DFT results

individual Sb adatom on the bare Ta-terminated (0001) face of θ-phase TaN by transition-state theory on rev-vdW-DF2 (remark: the same calculation in r2SCAN+rVV10 missed its lab check on barriers) => site-to-site jump frequency per path along the easiest direction at 25 °C 3800 s⁻¹, site-to-site jump frequency per path along the easiest direction at 100 °C 220000 s⁻¹, site-to-site jump frequency per path along the easiest direction at 250 °C 2.2e+07 s⁻¹, site-to-site jump frequency per path along the easiest direction at 400 °C 2.9e+08 s⁻¹
a single Mo adatom on W(110) with Ge in a quarter of its top layer by transition-state theory on r²SCAN+rVV10 (remark: not checked against measurements; the adatom is metastable, as it's lower once it enters or rearranges the surface; the added element's arrangement is assumed) => site-to-site jump frequency per path along the easiest direction at 25 °C 0.0039 s⁻¹, site-to-site jump frequency per path along the easiest direction at 100 °C 3.5 s⁻¹, site-to-site jump frequency per path along the easiest direction at 250 °C 8100 s⁻¹, site-to-site jump frequency per path along the easiest direction at 400 °C 590000 s⁻¹
a single Mo adatom on monolayer 1T-SnS2 by transition-state theory on rev-vdW-DF2 (remark: the same calculation in r2SCAN+rVV10 missed its lab check on barriers; functionals disagree on its spin; the prefactor is assumed, and may be tenfold off) => site-to-site jump frequency per path along the easiest direction at 25 °C 4.5e-17 s⁻¹, site-to-site jump frequency per path along the easiest direction at 100 °C 4e-11 s⁻¹, site-to-site jump frequency per path along the easiest direction at 250 °C 0.00027 s⁻¹, site-to-site jump frequency per path along the easiest direction at 400 °C 1.7 s⁻¹
a single O adatom on Ta(110) by transition-state theory on PBEsol with r²SCAN+rVV10's prefactor (remark: the same calculation in r2SCAN+rVV10 missed its lab check on barriers) => site-to-site jump frequency per path along the easiest direction at 25 °C 3800 s⁻¹, site-to-site jump frequency per path along the easiest direction at 100 °C 280000 s⁻¹, site-to-site jump frequency per path along the easiest direction at 250 °C 3.7e+07 s⁻¹, site-to-site jump frequency per path along the easiest direction at 400 °C 5.6e+08 s⁻¹
single Mo adatom on monolayer MoS2 under 1.5% of biaxial tension by transition-state theory on r²SCAN+rVV10 (remark: this method missed its lab check on barriers; the adatom is metastable, as it's lower once it enters or rearranges the surface; assumes that the spin changes freely along the path) => site-to-site jump frequency per path along the easiest direction at 25 °C 5.4e+07 s⁻¹, site-to-site jump frequency per path along the easiest direction at 100 °C 6.7e+08 s⁻¹, site-to-site jump frequency per path along the easiest direction at 250 °C 1.2e+10 s⁻¹, site-to-site jump frequency per path along the easiest direction at 400 °C 6e+10 s⁻¹
a single Mo adatom on Rh(111) with a quarter monolayer of C by transition-state theory on r²SCAN+rVV10 (remark: not checked against measurements; the slab's magnetism may be an artefact; the added element's arrangement is assumed; the prefactor is assumed, and may be tenfold off) => site-to-site jump frequency per path along the easiest direction at 25 °C 1.5e-12 s⁻¹, site-to-site jump frequency per path along the easiest direction at 100 °C 1.7e-07 s⁻¹, site-to-site jump frequency per path along the easiest direction at 250 °C 0.10 s⁻¹, site-to-site jump frequency per path along the easiest direction at 400 °C 180 s⁻¹
a single Cu adatom on two layers of pseudomorphic Rh on Ru(0001) by transition-state theory on r²SCAN+rVV10 with PBEsol's prefactor (remark: not checked against measurements; the slab's magnetism may be an artefact; the added element's arrangement is assumed) => site-to-site jump frequency per path along the easiest direction at 25 °C 2.1e+10 s⁻¹, site-to-site jump frequency per path along the easiest direction at 100 °C 5.2e+10 s⁻¹
lone hafnium adatom on Hf(0001) by transition-state theory on PBEsol (remark: the same calculation in r2SCAN+rVV10 missed its lab check on barriers; only a scale, as the barrier is under 3 kT) => site-to-site jump frequency per path along the easiest direction at 25 °C 1.2e+11 s⁻¹, site-to-site jump frequency per path along the easiest direction at 100 °C 1.8e+11 s⁻¹, site-to-site jump frequency per path along the easiest direction at 250 °C 3e+11 s⁻¹, site-to-site jump frequency per path along the easiest direction at 400 °C 4e+11 s⁻¹
a single Mo adatom on Cu(110) under 1.5% of biaxial compression by transition-state theory on RPBE with r²SCAN+rVV10's prefactor (remark: not checked against measurements; the adatom is metastable, as it's lower once it enters or rearranges the surface; functionals disagree on its spin; only a scale, as the barrier is under 3 kT) => site-to-site jump frequency per path along the easiest direction at 400 °C 1.3e+11 s⁻¹
a single Cu adatom on bare InP(110) by transition-state theory on PBEsol with r²SCAN+rVV10's prefactor (remark: the same calculation in r2SCAN+rVV10 missed its lab check on barriers; the prefactor is assumed, and may be tenfold off) => site-to-site jump frequency per path along the easiest direction at 25 °C 1.6e+06 s⁻¹, site-to-site jump frequency per path along the easiest direction at 100 °C 2.7e+07 s⁻¹, site-to-site jump frequency per path along the easiest direction at 250 °C 6.5e+08 s⁻¹, site-to-site jump frequency per path along the easiest direction at 400 °C 3.8e+09 s⁻¹
a single Ta adatom on bare AlN(10-10) by transition-state theory on r²SCAN+rVV10 (remark: this method missed its lab check on barriers; assumes that the spin changes freely along the path) => site-to-site jump frequency per path along the easiest direction at 25 °C 6.2 s⁻¹, site-to-site jump frequency per path along the easiest direction at 100 °C 1500 s⁻¹, site-to-site jump frequency per path along the easiest direction at 250 °C 820000 s⁻¹, site-to-site jump frequency per path along the easiest direction at 400 °C 2.7e+07 s⁻¹
isolated Ir atom on pristine Pnma-NiSi(010) (b < a, c) by transition-state theory on r²SCAN+rVV10 (remark: this method missed its lab check on barriers; the adatom is metastable, as it's lower once it enters or rearranges the surface; probably depends on the cell's size; the thin slab distorts; the surface is metastable, as it has a lower form) => site-to-site jump frequency per path along the easiest direction at 25 °C 4.2e-19 s⁻¹, site-to-site jump frequency per path along the easiest direction at 100 °C 7e-13 s⁻¹, site-to-site jump frequency per path along the easiest direction at 250 °C 8.7e-06 s⁻¹, site-to-site jump frequency per path along the easiest direction at 400 °C 0.074 s⁻¹
single tungsten atom on the (111) face of palladium by transition-state theory on r²SCAN+rVV10 with PBEsol's prefactor (remark: this method missed its lab check on barriers; the slab's magnetism may be an artefact) => site-to-site jump frequency per path along the easiest direction at 25 °C 8.5e+10 s⁻¹
single silicon atom on the (111) face of silver by transition-state theory on RPBE with r²SCAN+rVV10's prefactor (remark: the same calculation in r2SCAN+rVV10 missed its lab check on barriers; only a scale, as the barrier is under 3 kT) => site-to-site jump frequency per path along the easiest direction at 25 °C 3.7e+11 s⁻¹, site-to-site jump frequency per path along the easiest direction at 100 °C 5.8e+11 s⁻¹, site-to-site jump frequency per path along the easiest direction at 250 °C 9.8e+11 s⁻¹, site-to-site jump frequency per path along the easiest direction at 400 °C 1.3e+12 s⁻¹
single adatom of Co on the Mo(110) substrate capped with one pseudomorphic W layer by transition-state theory on r²SCAN+rVV10 (remark: not checked against measurements; functionals disagree on its spin; the added element's arrangement is assumed) => site-to-site jump frequency per path along the easiest direction at 25 °C 1400 s⁻¹, site-to-site jump frequency per path along the easiest direction at 100 °C 100000 s⁻¹, site-to-site jump frequency per path along the easiest direction at 250 °C 1.4e+07 s⁻¹, site-to-site jump frequency per path along the easiest direction at 400 °C 2.1e+08 s⁻¹
single Ru adatom on fcc Co(100) by transition-state theory on r²SCAN+rVV10 with RPBE's prefactor (remark: this method missed its lab check on barriers) => site-to-site jump frequency per path along the easiest direction at 25 °C 0.37 s⁻¹, site-to-site jump frequency per path along the easiest direction at 100 °C 140 s⁻¹, site-to-site jump frequency per path along the easiest direction at 250 °C 130000 s⁻¹, site-to-site jump frequency per path along the easiest direction at 400 °C 5.4e+06 s⁻¹
a single Ir adatom on bare NiAl(110) by transition-state theory on rev-vdW-DF2 with r²SCAN+rVV10's prefactor (remark: the same calculation in r2SCAN+rVV10 missed its lab check on barriers) => site-to-site jump frequency per path along the easiest direction at 25 °C 16 s⁻¹, site-to-site jump frequency per path along the easiest direction at 100 °C 2900 s⁻¹, site-to-site jump frequency per path along the easiest direction at 250 °C 1.1e+06 s⁻¹, site-to-site jump frequency per path along the easiest direction at 400 °C 2.8e+07 s⁻¹
isolated H adatom on the bare GaN(10-10) surface by transition-state theory on rev-vdW-DF2 with r²SCAN+rVV10's prefactor (remark: the same calculation in r2SCAN+rVV10 missed its lab check on barriers) => site-to-site jump frequency per path along the easiest direction at 25 °C 1.2e-19 s⁻¹, site-to-site jump frequency per path along the easiest direction at 100 °C 3.6e-13 s⁻¹, site-to-site jump frequency per path along the easiest direction at 250 °C 9.6e-06 s⁻¹, site-to-site jump frequency per path along the easiest direction at 400 °C 0.13 s⁻¹
a single W adatom on monolayer 1T-HfS2 by transition-state theory on HSE06//r²SCAN+rVV10 with r²SCAN+rVV10's prefactor (remark: the same calculation in r2SCAN+rVV10 missed its lab check on barriers) => site-to-site jump frequency per path along the easiest direction at 25 °C 9.2e-09 s⁻¹, site-to-site jump frequency per path along the easiest direction at 100 °C 0.00013 s⁻¹, site-to-site jump frequency per path along the easiest direction at 250 °C 6.9 s⁻¹, site-to-site jump frequency per path along the easiest direction at 400 °C 2900 s⁻¹
single Ag_ad on Si(111) with all top-layer Si atoms singly H-terminated by transition-state theory on rev-vdW-DF2 with r²SCAN+rVV10's prefactor (remark: the same calculation in r2SCAN+rVV10 missed its lab check on barriers; only a scale, as the barrier is under 3 kT) => site-to-site jump frequency per path along the easiest direction at 100 °C 1.9e+11 s⁻¹, site-to-site jump frequency per path along the easiest direction at 250 °C 3.7e+11 s⁻¹, site-to-site jump frequency per path along the easiest direction at 400 °C 5.4e+11 s⁻¹
single tungsten atom on the (111) face of gold by transition-state theory on PBEsol with r²SCAN+rVV10's prefactor (remark: the same calculation in r2SCAN+rVV10 missed its lab check on barriers; the adatom is metastable, as it's lower once it enters or rearranges the surface; only a scale, as the barrier is under 3 kT) => site-to-site jump frequency per path along the easiest direction at 25 °C 2.9e+11 s⁻¹, site-to-site jump frequency per path along the easiest direction at 100 °C 4.2e+11 s⁻¹, site-to-site jump frequency per path along the easiest direction at 250 °C 6.4e+11 s⁻¹, site-to-site jump frequency per path along the easiest direction at 400 °C 8.1e+11 s⁻¹
a single Pt adatom on Pt(110)-(1×2), with missing rows by transition-state theory on RPBE with r²SCAN+rVV10's prefactor (remark: the same calculation in r2SCAN+rVV10 missed its lab check on barriers) => site-to-site jump frequency per path along the easiest direction at 25 °C 0.011 s⁻¹, site-to-site jump frequency per path along the easiest direction at 100 °C 8.8 s⁻¹, site-to-site jump frequency per path along the easiest direction at 250 °C 18000 s⁻¹, site-to-site jump frequency per path along the easiest direction at 400 °C 1.2e+06 s⁻¹
a single Ir adatom on Ir(111) with W in a quarter of its top layer by transition-state theory on PBEsol with r²SCAN+rVV10's prefactor (remark: not checked against measurements; the added element's arrangement is assumed) => site-to-site jump frequency per path along the easiest direction at 25 °C 8.4e-06 s⁻¹, site-to-site jump frequency per path along the easiest direction at 100 °C 0.028 s⁻¹, site-to-site jump frequency per path along the easiest direction at 250 °C 290 s⁻¹, site-to-site jump frequency per path along the easiest direction at 400 °C 49000 s⁻¹
isolated Ru adatom on the bare MgO(100) surface by transition-state theory on HSE06//r²SCAN+rVV10 with r²SCAN+rVV10's prefactor (remark: the same calculation in r2SCAN+rVV10 missed its lab check on barriers; assumes that the spin changes freely along the path) => site-to-site jump frequency per path along the easiest direction at 25 °C 9.9e+07 s⁻¹, site-to-site jump frequency per path along the easiest direction at 100 °C 7.3e+08 s⁻¹, site-to-site jump frequency per path along the easiest direction at 250 °C 7.2e+09 s⁻¹, site-to-site jump frequency per path along the easiest direction at 400 °C 2.5e+10 s⁻¹
isolated Rh adatom on the bare ZrN(100) surface by transition-state theory on RPBE with r²SCAN+rVV10's prefactor (remark: the same calculation in r2SCAN+rVV10 missed its lab check on barriers; the program warned about an electronic state) => site-to-site jump frequency per path along the easiest direction at 25 °C 0.17 s⁻¹, site-to-site jump frequency per path along the easiest direction at 100 °C 69 s⁻¹, site-to-site jump frequency per path along the easiest direction at 250 °C 63000 s⁻¹, site-to-site jump frequency per path along the easiest direction at 400 °C 2.8e+06 s⁻¹
single Ru adatom on bare Ti-terminated TiN(111) by transition-state theory on RPBE with rev-vdW-DF2's prefactor (remark: the same calculation in r2SCAN+rVV10 missed its lab check on barriers; the program warned about an electronic state; the slab's magnetism may be an artefact) => site-to-site jump frequency per path along the easiest direction at 25 °C 1.5e+08 s⁻¹, site-to-site jump frequency per path along the easiest direction at 100 °C 1e+09 s⁻¹, site-to-site jump frequency per path along the easiest direction at 250 °C 8.7e+09 s⁻¹, site-to-site jump frequency per path along the easiest direction at 400 °C 2.9e+10 s⁻¹